When CuInSTe(11-20) (R3m) (4.2 Å film) is calculated with PBEsol, the surface formation energy is 0.27 J m-2.

When HfN(10-10) (P63/mmc) (5.5 Å film) is calculated with PBEsol, the surface formation energy is 2.45 J m-2.

We ran AM05 on δ′-Ti2N(100) (8.2 Å film) (remark: doubtful: it includes the strain energy of another functional's geometry) and found that its surface formation energy is 2.14 J m-2.

We ran PW91 on the (0001) surface of 4H-Cu (P63/mmc) (4.1 Å film) (remark: doubtful: it includes the strain energy of another functional's geometry) and found that its surface formation energy is 1.19 J m-2. As measured, Cu (Fm-3m) has a mean surface energy of 1.72 J/m² (at melting point).

When the (100) surface of Nb2CN (C2/m) (20.0 Å film) is calculated with r²SCAN+rVV10 (remark: doubtful: it includes the strain energy of another functional's geometry), the surface formation energy is 1.69 J m-2.

We ran PBEsol on HfTa2C3(001) (Immm) (9.6 Å film) (remark: doubtful: it includes the strain energy of another functional's geometry) and found that its surface formation energy is 3.99 J m-2.

We ran PBEsol on ZrGe2(001) (Cmcm) (3.8 Å film) and found that its surface formation energy is 1.47 J m-2.

When the (001) surface of rock-salt LiCl (Fm-3m) (12.9 Å film) is calculated with PBE+D3, the surface formation energy is 0.37 J m-2.

When ordered NiGe0.5Si0.5(010) (Pmc21) (11.5 Å film) is calculated with PBE, the surface formation energy is 1.90 J m-2.

We ran RPBE on WTiC2(11-20) (R-3m) (9.1 Å film) (remark: doubtful: it includes the strain energy of another functional's geometry) and found that its surface formation energy is 2.65 J m-2.

When CdSnSb2(11-20) (P3m1) (9.2 Å film) is calculated with optB88-vdW, the surface formation energy is 0.38 J m-2.

When AgCuS2(010) (P21/c) (7.0 Å film) is calculated with PET-OMat-S (machine-learned potential), the surface formation energy is 0.41 J m-2.